First-principles data

Formula & Symmetry & Theory & Result & experiment \\
\hline
Cs2SeF6 & P-3m1 & r²SCAN & average Bader charge of Cs 0.94 e; average Bader charge of Se 2.31 e; average Bader charge of F -0.70 e & - \\
MgZn2F6 (magnesium zinc fluoride) & P-31m & r²SCAN & ab-plane hole mass 2.6 m0; m*_h,∥c 6.0 m0 & - \\
Sr2FeAs2O6 & C2/m & r²SCAN+U & calculated bandgap 2.79 eV & - \\
NaCd2PuO6 (sodium cadmium plutonium oxide) & R3 & r²SCAN+U & E_hull 86 meV per atom; D_calc 7.09 g cm⁻³ & - \\
CrMn2Fe intermetallic & P4/mmm & r²SCAN & DOS at E_F 0.48 per eV per atom & - \\
YHf4N6 (yttrium hafnium nitride) & Cmcm & r²SCAN & average Bader charge of Y 2.02 e; average Bader charge of Hf 2.29 e; average Bader charge of N -1.87 e & - \\
WCrP2 (tungsten chromium phosphide) & Imm2 & r²SCAN+SOC & MCA constant 1.21 MJ/m³; magnetic anisotropy ΔE 0.42 meV per magnetic atom & - \\
Tl3OF & P21/m & r²SCAN+rVV10 & principal component of the electric field gradient at the oxygen site -1.97 ×10²¹ V/m²; η of the EFG at O 0.85; O quadrupolar coupling constant C_Q (absolute value) 1.22 MHz; highest nuclear quadrupole resonance frequency of oxygen 0.330 MHz; principal component of the electric field gradient at the fluorine site 2.08 ×10²¹ V/m²; η of the EFG at F 0.24 & - \\
La3CuAl3 intermetallic & C2/m & r²SCAN & average Bader charge of La 1.05 e; average Bader charge of Cu -1.30 e; average Bader charge of Al -0.62 e & - \\
Al2O3 (aluminum oxide) & Pbcn & r²SCAN & E_hull 101 meV per atom; cohesive energy 6.35 eV per atom; D_calc 4.07 g cm⁻³ & Al2O3 (hexagonal close-packed oxygen (corundum), R-3c): density 3.96 g/cm³; Al2O3 (phase not stated): cohesive energy 6.386 eV per atom (heats of formation) \\
Zr3Fe2Ge4 (zirconium iron germanide) & C2/m & r²SCAN & net magnetization 0.00 Bohr magnetons per atom & - \\
C16H11AgN4O3 & P-1 & r²SCAN+rVV10 & principal component of the electric field gradient at the silver site -20.8 ×10²¹ V/m²; η of the EFG at Ag 0.19 & - \\
Sm2TbYN4 (samarium terbium yttrium nitride) & P2/m & r²SCAN & energy offset between the first and second valence bands 0.00 eV & - \\
Pd4La2GeAs3 & P-4m2 & r²SCAN & formation energy -0.99 eV per atom & - \\
Sr3LuRhO6 (strontium lutetium rhodium oxide) & R-3c & r²SCAN & mean atomic volume 14.0 Å³ per atom & - \\
CoSbAs & P21/c & r²SCAN & elastic tensor component C46 -27.2 GPa & - \\